Formula, Symmetry, System, Theory, Remark, Workfunction [eV]
Ga5Mn2, -, "(100) thin film, approx. thickness 9 Å, In instead of the outermost Ga", DFT (PBEsol), -, 4.0
tetragonal ScY4Se4, No. 87, "(110) slab, 6.2 Å thick film", hybrid DFT (HSE06), -, 3.0
tetragonal ZrYN2, No. 123, "(110) slab, 7.0 Å thick film", WC, -, 1.8
tetragonal InZnLa6, No. 139, "(100) slab, 13.2 Å thick film", SOGGA, -, 3.0
rhombohedral Y2SiSe, No. 166, "(10-10) slab, 7.0 Å thick film", DFT (PBEsol), -, 3.7
Au4Ag5, I4/mmm, "(100) surface, 8.6 Å film", mBEEF, doubtful, 4.4
orthorhombic AlAu, No. 62, "(010) slab, 5.3 Å thick film", DFT (PBEsol), -, 4.3
Heusler SnPd2Hf, No. 225, "(110) slab, 6.9 Å thick film", optB88-vdW, -, 4.5
hexagonal GaAuZr4N2, No. 187, "(11-20) slab, 4.9 Å thick film", DFT (r2SCAN), -, 3.4
monoclinic Zn2Mg, No. 15, "(001) slab, 7.2 Å thick film", DFT (LDA), -, 4.1
tetragonal Zn3Au2Ni, No. 123, "(101) slab, 8.6 Å thick film", DFT (r2SCAN), -, 4.4
tetragonal ZnPd2Fe, No. 123, "(110) slab, 5.9 Å thick film", DFT (r2SCAN), -, 4.6
hexagonal Zn3Au2PdZr3, No. 189, "(10-10) slab, 6.4 Å thick film", hybrid DFT (HSE06), -, 4.1
GeSbTe3, -, "phosphorus substitutional on antimony in a sheet, 1 of 8 replaced", hybrid DFT (HSE06), -, 5.1
monoclinic TaZr2Se5Te, No. 8, "two-dimensional crystal, N = 2 layers", rVV10, doubtful, 5.1
rhombohedral CuGePSe, No. 160, "(11-20) slab, 9.6 Å thick film", DFT (PBEsol), -, 4.9
hexagonal titanium monoselenide, No. 187, "(11-20) slab, 8.4 Å thick film", HISS, -, 3.8
LiNbIrAl, F-43m, "(110) surface, 10.8 Å film", rev-vdW-DF2, -, 3.8
PtAs, P63/mmc, "(10-10) surface, 10.1 Å film", EV93, -, 4.4
tetragonal ZnIr3Ru2, No. 123, "(110) slab, 3.8 Å thick film", DFT (r2SCAN), -, 5.2
Rh3Ga2Al2, R-3m, "(0001) surface, 6.7 Å film", r2SCAN+SOC, -, 4.6
TaV5C4, -, "(100) film, about 12 Å thick (on the ordered crystal's own axes), with Nb for the outermost V", hybrid DFT (HSE06), -, 4.1
orthorhombic Pd2Mg, No. 62, "(100) slab, 10.9 Å thick film", DFT (PBEsol), -, 4.4
orthorhombic Zn4YCa, No. 71, "(100) slab, 6.6 Å thick film", hybrid DFT (HSE06), -, 3.3
trigonal La2CaTe3, No. 164, "(10-10) slab, 7.8 Å thick film", v2-sregTM, -, 3.2
tetragonal NiMn3, No. 139, "(100) slab, 8.7 Å thick film", DFT (PBEsol), doubtful, 4.6
TlInSe, C2/m, "(100) surface, 16.2 Å film", DFT (r2SCAN), -, 3.4
rhombohedral AlCu6, No. 166, "(11-20) slab, 3.9 Å thick film", DFT (r2SCAN), -, 4.5
tetragonal CrTa8, No. 139, "(110) slab, 13.8 Å thick film", r2SCAN+rVV10, -, 5.0
TiPdSi, Pnma, "(010) surface, 5.6 Å film", r2SCAN+D3(BJ), -, 4.5
Hf5MoRu4, P4/mmm, "(110) surface, 4.5 Å film", DFT (PBEsol), -, 4.1
Mg4Sc3Ag, P4/mmm, "(110) surface, 9.8 Å film", r2SCAN+SOC, -, 3.8